DFT results

According to r²SCAN-D4//ωB97X-D3(BJ), the gas-phase ligand-exchange reaction SiCl(CH3)3 + AlH3 → SiHCl(CH3)2 + AlH2(CH3) (remark: not checked against measurements) has a H(TS) − H(separated reactants) at 298 K on the singlet (S = 0) surface of 76.7 kJ mol⁻¹.
At the optB88-vdW//rev-vdW-DF2 level, Al(N(CH3)2)Cl/RuAl(100) (Al termination) (remark: the same calculation in rev-vdW-DF2 missed its lab check) shows a formation energy w.r.t. Al(s) + CH4(g) + NH3(g) + HCl(g) + H2(g) of -1.24 eV.
At the RPBE level, ZrO2 [P42/nmc] (tetragonal structure, in shear on (010) along [100], other stresses relaxed) (remark: not checked against measurements; in r2SCAN an instability sets in before the peak) shows an engineering shear strain at peak shear stress of 13.1 %.
At the r²SCAN+rVV10 level, the etch step (*Si)3Si(CH3) + HF(g) + HF(g) → (*Si)2SiF(CH3) + *SiH + HF(g) (HF breaking the Si-Si back bond, with a second HF as the proton's relay) on Si(111), with one CH3 on each top Si atom (1.15 nm² cell) shows a new Si-F bond length in the product of 1.65 Å and a new Si-H bond length in the product of 1.50 Å.
According to PBEsol on r²SCAN+rVV10 geometries, a freestanding anatase (I41/amd) TiO2 (112) slab with 6 cation layers (H2O coverage of 2 per 29 Å² on each side) (remark: the same calculation in r2SCAN+rVV10 missed its lab check) has an E_surf (mean of both faces, relative to the crystal and free H2O at 0 K) of -0.38 J/m^2 and an E_ads per H2O on the clean slab (negative if exothermic) of -1.143 eV.
According to DD-PBE0 on HSE06 geometries, Si-site P paired with a missing C atom (P_Si–v_C) in 4H-silicon carbide (4H polytype, charge +2, spin 1/2, on the quasi-cubic site of C and the quasi-cubic site of Si, about C3v symmetry, nucleus: Si with 4 C at 1.87 to 1.93 Å, 3.05 Å from the atom with the most spin, mean of 3 alike) (remark: the isotropic part lacks core polarization) has a Fermi-contact hyperfine coupling a for silicon-29 of -23.3 MHz and an axial component b of the ²⁹Si hyperfine tensor (A∥ = a + 2b) of -3.77 MHz.
At the CCSD(T)//ωB97X-D3(BJ) level, dissociative electron ionisation of an isolated NbO2Cl molecule into NbOCl⁺, atomic oxygen and 2 outgoing electrons (remark: not checked against measurements; some of this molecule's thresholds have a large triples correction) shows a thermodynamic threshold energy at 0 K of 14.71 eV.
According to r²SCAN+rVV10, the reaction pyrrole → C4H4N* + H* (by C-H scission) on clean Mo(110) (1.12 nm² surface unit cell) (remark: not checked against measurements) has a reaction energy before product desorption, relative to the separated reactants of -2.74 eV.
According to ωB97M-V//ωB97X-D3(BJ), the Y(SiH3)Cl + Cl⁺ + 2e⁻ channel in the electron ionization of gas-phase Y(SiH3)Cl2 (remark: not checked against measurements) has a thermodynamic threshold energy at 0 K of 18.41 eV.
According to r²SCAN on r²SCAN+rVV10 geometries, a surface Ru atom (bonded to 9 Ru, and to Si of the adsorbate; level with the adsorbate-free surface's top heavy atom) beside reacted SiMe2Cl2 (split into C2H6ClSi (on Ru) and Cl (on Ru)) on clean Ru(0001) (0.99 nm⁻² coverage) (remark: other products may be lower) has a net Bader charge of the ruthenium atom in the ground state of -0.36 e and a net Bader charge of the core-ionized ruthenium atom, core-hole charge included of -0.64 e.
According to transition-state theory on HSE06-D3(BJ)//r²SCAN+rVV10, the reaction Ti(NMe2)4 → Ti(NMe2)3* + NMe2* (Ti(NMe2)4 = tetrakis(dimethylamido)titanium) on amorphous HfO2 with 6.7 OH per nm² (1.19 nm² cell, gas at 10 Pa) (remark: r2SCAN+rVV10 missed its lab check on sticking probabilities; a lower path may exist; includes a rearrangement of the surface; one patch of a glass that a learned potential made; with estimated vibrations) has a decadic logarithm of the rate coefficient in s⁻¹ for reaction out of the adsorbed state at 250 °C of 3.3.
At the PBE0-D3(BJ) on r²SCAN+rVV10 geometries level, one He atom in amorphous SiOCN with 11% H (modelled as Si40O40N18C10H14) (at one cell's bottleneck, in a ring of 8 Si, 1 C, 2 N and 5 O atoms, centred 2.13 Å from the nearest atom of the undisturbed glass, closest contact He to H 2.19 Å) (remark: not checked against measurements; the glass is a bond-switching model) shows an E_a for permeation (highest transition state on the easiest route through the glass vs. the free gas) of 0.04 eV and an E_a for diffusion (highest transition state on the easiest route through the glass vs. the most stable site) of 0.09 eV.
According to binary-encounter-Bethe (BEB) theory on Hartree-Fock orbitals with an ωB97M-V threshold, gaseous GeCl (name: chlorogermylidyne radical) has a σ_max (total electron-impact ionization) of 7.29 Å².
At the LC-ωPBE-D3(BJ)/SMD//B3LYP-D4 level, the attack of HF(aq) that breaks the Si–N bond of Si(NH2)2(OH)-NH2 (a cluster representing silicon nitride) (1 M etchant, 3 more waters treated explicitly, associative channel, distinct from the lowest-lying path found) (remark: this method missed its lab check; ωB97M-V's Si-N barriers are far below those from measured etch rates) shows a Gibbs free energy barrier at 25 °C (largest rise from the reactants or any preceding minimum) of 23.7 kJ mol⁻¹.
According to DFT-r2SCAN, an O atom (bonded to 1 In and 2 Ga; 3.41 Å from the defect) at an O vacancy (charge +2; the missing O was bonded to 2 Ga and 1 Zn; nearest metals Ga at 2.3 Å, Zn at 2.6 Å, Ga at 3.0 Å, Ga at 3.4 Å and Zn at 3.4 Å) in InGaZnO4 with an amorphous structure (remark: such values missed their lab check; a learned potential made the glass) has an electric quadrupole coupling constant C_Q of the O-17 nucleus of 3.83 MHz and a η (EFG) of 0.84.
According to scalar-relativistic r²SCAN, an isolated pair of neutral Zr and In atoms (lowest electronic state found, spin-unrestricted) has a twice the total spin projection (2S_z) at 0.7 Å of 3, a twice the total spin projection (2S_z) at 0.8 Å of 3, a twice the total spin projection (2S_z) at 0.9 Å of 3, a twice the total spin projection (2S_z) at 1 Å of 3, a twice the total spin projection (2S_z) at 1.1 Å of 3 and a twice the total spin projection (2S_z) at 1.2 Å of 5.
At the PBEsol ΔSCF on r²SCAN+rVV10 geometries level, a Ni atom (bonded to 2 O and 2 N) of gaseous bis(1-dimethylamino-2-propoxo)nickel (Ni(dmap)2) (isolated gas-phase molecule) (remark: its lab check passed, but lacked some of these elements; functionals disagree widely; less sure for a transition metal in a compound) shows a Ni 2p3/2 CLS relative to Ni coordinated to 4 C in an isolated Ni(CO)4 molecule of -3.08 eV.
According to HSE06 ΔSCF on r²SCAN+rVV10 geometries, a surface Al atom (bonded to 4 O, and to Cl of the adsorbate; 1.0 Å below the adsorbate-free surface's top heavy atom) beside reacted TiCl4 (split into Cl3Ti (on Al and O) and Cl (on Al)) on bare a-Al2O3 surface (0.90 nm⁻² coverage) (remark: its lab check passed, but had no case like this; one small patch, and a learned potential made the glass; other products may be lower) has an aluminum 2p3/2 core-electron binding energy shift (ΔCEBE) from the same level in the substrate of 0.40 eV.
At the optB88-vdW//rev-vdW-DF2 level, the reaction SiBr2I2* → SiBrI2* + Br* on Si-terminated TiSi(210) (axes b < c < a) (remark: not checked against measurements; an adsorbate has partly split) shows a ΔE_r (each adsorbed species calculated separately) of -0.93 eV.
At the LAK on r²SCAN geometries level, an O atom (neighbours Ga at 1.82 Å (which has 4 O), Ga at 1.86 Å (5 O), Ga at 2.29 Å (5 O); 2.46 Å from the defect) at an O vacancy (charge +1; the missing O was bonded to 3 Ga; nearest metals Ga at 1.7 Å, Ga at 2.0 Å, Ga at 2.8 Å, Ga at 3.1 Å and Ga at 3.4 Å) in Ga2O3 with an amorphous structure (remark: a learned potential made the glass; it may ionize in a larger cell; this form is never the stable one in HSE06) shows a s-like net spin within the atom's PAW radius of 0.008 electrons and a p spin population ρ_p inside the atom's PAW sphere of 0.038 electrons.
At the r²SCAN+rVV10 level, the reaction HfCl4 → HfCl3* + Cl* at a full inhibitor layer of acetylacetone (enol) (bound by Hacac + OH* → C5H7O2* + H2O; 2.8 per nm²) on wurtzite CoO(0001) with 5.7 bridging OH per nm² (a model of native cobalt oxide) (1.40 nm² surface unit cell) (remark: an unconfirmed saddle) shows a Bader charge of the reacting Co atom at the transition state of 1.23 e, a Bader charge of the reacting O atom at the transition state of -1.23 e, a Bader charge of the reacting Hf atom at the transition state of 2.52 e and a Bader charge of the reacting Cl atom at the transition state of -0.69 e.
At the PBEsol + Boltzmann transport with a constant mean free path level, hexagonal ZrRuSi (zirconium ruthenium silicide) [No. 189] (relaxed using the r2SCAN functional) (remark: the same calculation in r2SCAN missed its lab check; so anisotropic that a polycrystal's value can lie far from the mean) shows an ordinary Hall coefficient for B ∥ a and ω_cτ ≪ 1 at 295 K (R_H < 0 for electrons) of -3.23 ×10⁻¹⁰ m³/C, a low-field ordinary R_H (295 K, H ∥ c) of -1.82 ×10⁻¹⁰ m³/C and a 295 K ordinary Hall coeff. (low field, avg. over directions, − for electrons, + for holes) of -2.76 ×10⁻¹⁰ m³/C.
According to HSE06 on r²SCAN+rVV10 geometries, monoclinic P21/c ZrO2 doped with 3.12% Ge on the cation sites (unstressed, disorder represented by a single Zr31GeO64 quasirandom cell) (remark: not checked against measurements) has a highest occupied state relative to that of the ferroelectric Pca2_1 phase (anion alignment) of 0.05 eV and a conduction band minimum relative to that of the polar Pca21 phase (aligned at the anions) of -0.33 eV.
At the DFT-r2SCAN level, an O atom (neighbours Zn at 1.97 Å (which has 4 O), In at 2.17 Å (5 O), In at 2.25 Å (6 O), In at 2.33 Å (6 O)) in a-InGaZnO (In:Ga:Zn = 4:1:1) (quenched structure 1, no defects) (remark: not checked against measurements; a learned potential made the glass) shows a ΔE_B(O 1s, initial state) with respect to the pristine-film O average of -0.01 eV.
At the r²SCAN+rVV10 level, a shorted SrNbO3(001)/PbZr0.5Ti0.5O3(001)/SrNbO3(001) MFM stack (tetragonal P4mm ferroelectric, SrO electrode termination) (17 cation planes thick, ending in (Zr,Ti)O2, ordered alloy, cubic perovskite SrNbO3 strained to fit the film, abrupt single-domain model, at the interface that the polarization points away from) (remark: not checked against measurements) shows a film–electrode spacing, measured from the outermost cations to the first electrode plane of 2.15 Å, a rumpling of the electrode's first atomic plane of 0.45 Å, a net Bader charge on the half of the electrode adjacent to the interface of 3.35 e/nm², an average Bader charge of the film's outermost O atoms of -1.34 e and a signed distance from the film's outermost cation plane to its outermost oxygen atom (outward positive) of 0.37 Å.
According to scalar-relativistic CCSD(T), the F–Sc pair (neutral atoms, isolated) (spin treatment: unrestricted, state: lowest found) (remark: unlike r2SCAN's) has a twice the total spin projection (2S_z) at 0.9 Å of 0.00 and a twice the total spin projection (2S_z) at 1 Å of 0.00.
At the r²SCAN+rVV10 level, the 180° domain wall on (010) in polar orthorhombic (Pca21) Hf0.5Zr0.5O2 (with the tetragonal pattern kept and the polar layers shifted by half a cell, cations ordered in planes that alternate along c, at -3% biaxial strain across the polar axis) (remark: not checked against measurements) shows an areal energy density of the domain wall of 404.8 mJ/m², a coherent domain-wall motion barrier per step, with O kept in its cation tetrahedron of 62.2 mJ/m², a field that eliminates the Peierls barrier for rigid wall motion at 0 K, with oxygen retained in its cation tetrahedron of 3.3 MV/cm, a polarization step across the wall, oxygen staying in its cation tetrahedron of 127.5 μC/cm2 and an expansion normal to the domain wall of 10 pm.
According to PBE0-D3(BJ), gaseous Sr(nacnac)2 (nacnac: N,N'-dimethyl-2,4-pentanediiminato) has a Sr-N bond length (central atom to ligand) of 2.478 Å, an intrinsic atomic orbital charge on the central Sr of 1.82 e and a net Bader charge on the Sr center of 1.62 e.
At the DFT-PBEsol level, zinc blende AlN with Sc on 37.5% of the cation sites (stress-free, one quasi-random Al30Sc18N48 cell) shows a lattice parameter a of 4.552 Å.
At the LAK on r²SCAN geometries level, the 96 O atoms in a-InGaZnO (In:Ga:Zn = 3:1:2) (quenched structure 3, no defects) (remark: such values missed their lab check; a learned potential made the glass) shows a mean absolute ¹⁷O quadrupolar coupling constant C_Q over all sites of 2.98 MHz, a mean absolute ¹⁷O C_Q of the 36 OM3 sites (M = metal) of 4.16 MHz and a mean absolute ¹⁷O C_Q of the 60 OM4 sites (M = metal) of 2.28 MHz.
At the RPBE//r²SCAN+rVV10 level, the reaction Ga(CH3)3(g) + NH2* → NH(Ga(CH3)2)* + CH4(g) (exchange with a surface group; the two bonds swap partners) at a surface Ga atom on otherwise H-covered GaN(0001) (H on three top atoms in four, a neighbouring Ga bears H, 1.05 nm² cell) (remark: not checked against measurements; other bonds change too; the surface rearranged as it relaxed) shows an energy of reaction between isolated reactants and isolated products of -0.14 eV, a product-complex energy relative to the separated reactants (products adsorbed, not yet desorbed) of -0.08 eV and a product desorption energy of -0.06 eV.
According to ωB97X-D3(BJ), gaseous Ru(EtCp)2⁺ (doublet, cation of: bis(ethylcyclopentadienyl)ruthenium) has a zero-point energy correction of 7.763 eV.